Computed values

With r2SCAN+rVV10, we obtain for ZnGdCsTe2Se (Cmcm) a density-of-states mass of conduction electrons of 0.77 m_0, an effective density of states for electrons at T = 300 K of 1.7e+19 cm^-3, a gap to the next-higher conduction band in the same spin channel of 0.04 eV, a valence-band hole effective mass of 0.55 m_0, a hole DOS mass m_dh of 1.5 m_0 and a 300 K effective density of valence-band states N_V of 4.8e+19 cm^-3.
Calculations on Co2As2O7 (P-1) with r2SCAN+U yield a density-of-states mass of conduction electrons of 0.40 m_0, an effective density of states for electrons at T = 300 K of 6.4e+18 cm^-3, a gap to the next-higher conduction band in the same spin channel of 0.52 eV, a valence-band hole effective mass of 15 m_0, a hole DOS mass m_dh of 6.7 m_0 and a 300 K effective density of valence-band states N_V of 4.4e+20 cm^-3.
Calculations on BaMn2P2O8 (R-3) with r2SCAN+U yield a density-of-states mass of conduction electrons of 0.48 m_0, an effective density of states for electrons at T = 300 K of 8.4e+18 cm^-3, a gap to the next-higher conduction band in the same spin channel of 0.32 eV, a valence-band hole effective mass of 8.3 m_0, a hole DOS mass m_dh of 15 m_0 and a 300 K effective density of valence-band states N_V of 1.5e+21 cm^-3.
Calculations on PbK2CsCl5 (Immm) with r2SCAN+rVV10 yield a density-of-states mass of conduction electrons of 2.2 m_0, an effective density of states for electrons at T = 300 K of 7.9e+19 cm^-3, an energy separation to the next conduction band of 0.53 eV, a valence-band hole effective mass of 0.66 m_0, a hole DOS mass m_dh of 2.5 m_0 and a 300 K effective density of valence-band states N_V of 1e+20 cm^-3.
With r2SCAN, we obtain for Li3Mg5GeSb3 (R3m) a density-of-states mass of conduction electrons of 0.70 m_0, an effective density of states for electrons at T = 300 K of 1.5e+19 cm^-3, an energy separation to the next conduction band of 0.39 eV, a valence-band hole effective mass of 0.62 m_0, a hole DOS mass m_dh of 1.4 m_0 and a 300 K effective density of valence-band states N_V of 4.2e+19 cm^-3.
With r2SCAN+rVV10, we obtain for C14H4N4F6 (P-1) a density-of-states mass of conduction electrons of 7.4 m_0, an effective density of states for electrons at T = 300 K of 5e+20 cm^-3, an energy separation to the next conduction band of 1.14 eV, a valence-band hole effective mass of 2.4 m_0, a hole DOS mass m_dh of 7.5 m_0 and a 300 K effective density of valence-band states N_V of 5.2e+20 cm^-3.
Calculations on MgPbCa2Te4 (P2/m) with r2SCAN+rVV10 yield a density-of-states mass of conduction electrons of 0.37 m_0, an effective density of states for electrons at T = 300 K of 5.6e+18 cm^-3, an energy separation to the next conduction band of 0.39 eV, a valence-band hole effective mass of 1.0 m_0, a hole DOS mass m_dh of 2.1 m_0 and a 300 K effective density of valence-band states N_V of 7.7e+19 cm^-3.
With r2SCAN, we obtain for CmCd3P3 (P63/mmc) a density-of-states mass of conduction electrons of 2.0 m_0, an effective density of states for electrons at T = 300 K of 7.2e+19 cm^-3, a gap to the next-higher conduction band in the same spin channel of 0.00 eV, a valence-band hole effective mass of 0.50 m_0, a hole DOS mass m_dh of 0.80 m_0 and a 300 K effective density of valence-band states N_V of 1.8e+19 cm^-3.
Calculations on CaV5O7 (P21/m) with r2SCAN+U yield a density-of-states mass of conduction electrons of 5.1 m_0, an effective density of states for electrons at T = 300 K of 2.9e+20 cm^-3, a gap to the next-higher conduction band in the same spin channel of 0.00 eV, a valence-band hole effective mass of 13 m_0, a hole DOS mass m_dh of 15 m_0 and a 300 K effective density of valence-band states N_V of 1.5e+21 cm^-3.
Calculations on SnTiZrO6 (P42nm) with r2SCAN yield a density-of-states mass of conduction electrons of 1.6 m_0, an effective density of states for electrons at T = 300 K of 5.2e+19 cm^-3, an energy separation to the next conduction band of 0.55 eV, a valence-band hole effective mass of 1.9 m_0, a hole DOS mass m_dh of 1.8 m_0 and a 300 K effective density of valence-band states N_V of 6.2e+19 cm^-3.
With r2SCAN, we obtain for KSrPuO4 (Cm) a density-of-states mass of conduction electrons of 18 m_0, an effective density of states for electrons at T = 300 K of 1.9e+21 cm^-3, a gap to the next-higher conduction band in the same spin channel of 0.19 eV, a separation between E_c↑ and E_c↓ of 0.03 eV, a valence-band hole effective mass of 5.0 m_0 and a hole DOS mass m_dh of 4.6 m_0.
Calculations on PtRb2TeSe (Imm2) with r2SCAN+rVV10 yield a density-of-states mass of conduction electrons of 2.1 m_0, an effective density of states for electrons at T = 300 K of 7.6e+19 cm^-3, an energy separation to the next conduction band of 2.01 eV, a valence-band hole effective mass of 1.2 m_0, a hole DOS mass m_dh of 4.5 m_0 and a 300 K effective density of valence-band states N_V of 2.4e+20 cm^-3.
Calculations on NaFeF3 (Pnma) with r2SCAN+U yield a density-of-states mass of conduction electrons of 0.55 m_0, an effective density of states for electrons at T = 300 K of 1e+19 cm^-3, a gap to the next-higher conduction band in the same spin channel of 0.49 eV, a hole DOS mass m_dh of 26 m_0, a 300 K effective density of valence-band states N_V of 3.4e+21 cm^-3 and a ΔE to next VB (same spin) of 0.00 eV.
With r2SCAN+U, we obtain for FeMgCa2Si4O12 (C2) a density-of-states mass of conduction electrons of 3.6 m_0, an effective density of states for electrons at T = 300 K of 1.7e+20 cm^-3, a gap to the next-higher conduction band in the same spin channel of 0.00 eV, a hole DOS mass m_dh of 24 m_0, a 300 K effective density of valence-band states N_V of 3e+21 cm^-3 and a ΔE to next VB (same spin) of 1.37 eV.
Calculations on Hg3GeS2F6 (C2/m) with r2SCAN yield a density-of-states mass of conduction electrons of 0.62 m_0, an effective density of states for electrons at T = 300 K of 1.2e+19 cm^-3, an energy separation to the next conduction band of 1.88 eV, a valence-band hole effective mass of 2.8 m_0, a hole DOS mass m_dh of 4.7 m_0 and a 300 K effective density of valence-band states N_V of 2.5e+20 cm^-3.
Calculations on C10H10N4O2 (P-1) with r2SCAN+rVV10 yield a density-of-states mass of conduction electrons of 10 m_0, an effective density of states for electrons at T = 300 K of 7.9e+20 cm^-3, an energy separation to the next conduction band of 0.00 eV, a valence-band hole effective mass of 11 m_0, a hole DOS mass m_dh of 11 m_0 and a 300 K effective density of valence-band states N_V of 8.7e+20 cm^-3.